First-principles data

ordered Sn$_{0.6}$Ge$_{0.2}$Si$_{0.2}$ (space group No. 160), [1-100]–[0001] shear strain: +5.4% by GFN1-xTB (tight binding) -> softest optical mode frequency at q = 0 (negative if unstable) 17.58 cm-1
intermetallic IrAl (space group No. 6), constrained to the AgAl lattice by DFT (PBEsol) -> calculated E$_{g}$ 0.0 eV
Cu$_{3}$FeC$_{6}$N$_{6}$ (space group No. 162) by PET-OMat-S (machine-learned potential) (remark: doubtful: it relaxed to a cell whose proportions differ from the given one's by over 8%) -> cell volume per atom 17 Å³/atom
HfNa$_{2}$BrI$_{5}$ (space group No. 107) by HSE06 hybrid DFT -> calculated minimum vertical band gap 2.931 eV
Sc$_{5}$GaN$_{6}$ (scandium gallium nitride) (space group No. 47) by r2SCAN meta-GGA -> direction-averaged hole mass m$_{h}$ (harmonic mean) 0.386 m₀, G$_{VRH}$ 149.6 GPa, isotropic Young's modulus in the Voigt–Reuss–Hill (VRH) scheme 363.8 GPa, VRH Poisson's ratio 0.216, aggregate compressional wave velocity V$_{P}$ 9.382 km s⁻¹
TiGeO4 (space group I41/a) by DFT-LDA -> softest optical mode frequency at q = 0 (negative if unstable) 113.5 cm-1
intermetallic La$_{2}$PtPd (space group No. 225) by DFT (PBEsol) -> formation enthalpy -0.9 eV/atom
SnSe$_{2}$ (tin(IV) selenide) (space group No. 166), constrained to the ZrSe$_{2}$ lattice by r²SCAN+rVV10 -> calculated E$_{g}$ 0.5 eV [lab value: unstrained SnSe2 (P-3m1): band gap = 1.02 eV]
C15 TaV2 (space group Fd-3m) by LAK (remark: doubtful: it includes the strain energy of another functional's geometry) -> formation enthalpy -0.1 eV/atom
AgMnInS$_{3}$ (silver manganese indium sulfide) (space group No. 1) by HSE06 hybrid DFT -> formation enthalpy -0.8 eV/atom
ordered W$_{0.75}$Mo$_{0.25}$Te$_{2}$ (space group No. 187) by rVV10 -> cell volume per atom 27 Å³/atom
intermetallic LaTi$_{2}$Al$_{4}$ (space group No. 139) by DFT (PBEsol) -> density of states within about 0.2 eV of the Fermi energy 0.998 states/eV per atom, G$_{VRH}$ 48.32 GPa, isotropic Young's modulus in the Voigt–Reuss–Hill (VRH) scheme 122.6 GPa, C11 144.2 GPa, C12 72.04 GPa, C13 67.69 GPa